formula & space group & case & theory & density of states within about 0.2 eV of the Fermi level [states/eV per atom] \\
\hline
TaAl & R3̄m, rhombohedral & (112̄0) slab, 7.3 Å thick & PBE & 0.695 \\